Calculations on tetragonal Bi2CmO4At (P4/mmm) with HSE yield a calculated minimum direct band gap of 1.75 eV. Calculations on Rb3TaCl2F6 (C2/m) with r²SCAN yield a me* of 31.00 m0. With r²SCAN, we obtain for orthorhombic Sr3Ag3Au2 (Cmcm) an absorption cross section per unit volume of a small sphere in water from 400 to 700 nm of 32 μm²/μm³ and an absorption cross section per unit volume of a small sphere in water from 700 to 1350 nm of 7.3 μm²/μm³. Calculations on monoclinic KBaSiO3(OH) (P2_1) with r²SCAN yield a Ba quadrupolar coupling constant CQ (absolute value) of 68.3 MHz, a highest NQR transition frequency for Ba of 34.9 MHz, a main component Vzz of the EFG tensor at H of 2.54 ×10²¹ V/m², a quadrupole asymmetry parameter for hydrogen of 0.08, a H quadrupolar coupling constant CQ (absolute value) of 0.176 MHz and a highest NQR transition frequency for H of 0.135 MHz. Calculations on cubic Ra2AmWO6 (Fm-3m) with HSE yield a size of the largest magnetic moment inside any americium atomic sphere of 5.50 Bohr magnetons and a size of the largest magnetic moment inside any tungsten atomic sphere of 0.38 Bohr magnetons. With r²SCAN+rVV10, we obtain for monoclinic Cs2Mg3Br8 (C2/m) an energy separation between the two highest valence bands of 0.00 eV. With r²SCAN, we obtain for monoclinic Fe3Pd6Pt (P2_1/m) a number of electrons in occupied 3d states per Fe atom of 6.4, a Fe 3d-band center vs. EF (occupied states) of -3.91 eV, a number of electrons in occupied 4d states per Pd atom of 9.3, a Pd 4d-band center vs. EF (occupied states) of -3.13 eV, a number of electrons in occupied 5d states per Pt atom of 9.1 and a Pt 5d-band center vs. EF (occupied states) of -3.08 eV. Calculations on Cs2CeCl8 (C2/m) with r²SCAN+rVV10 yield an average QTAIM atomic volume of Cs of 39.4 Å^3, an average QTAIM atomic volume of Ce of 17.4 Å^3 and an average QTAIM atomic volume of Cl of 33.2 Å^3. With r²SCAN, we obtain for orthorhombic Sr2YAlS5 (Cmc2_1) an energy separation between the two highest valence bands of 0.00 eV. With HSE, we obtain for hexagonal Sr2Ag2BiAs (P-6m2) a calculated Eg (with SOC) of 0.00 eV. Calculations on rhombohedral RaAsH (R3m) with r²SCAN+rVV10 yield a number of electrons in occupied 4s states per As atom of 1.7, an arsenic 4s band centre (filled states only, valence band top at zero) of -9.66 eV, a number of electrons in occupied 4p states per As atom of 4.5, an arsenic 4p band centre (filled states only, valence band top at zero) of -1.53 eV, a number of electrons in occupied 1s states per H atom of 1.0 and a hydrogen 1s band centre (filled states only, valence band top at zero) of -5.88 eV. With r²SCAN+rVV10, we obtain for triclinic CsPuHCl6 (P1) a magnitude of the Pu spin magnetic moment with spin-orbit coupling of 3.63 Bohr magnetons and a total spin moment (SOC included) of 3.85 μB per formula unit.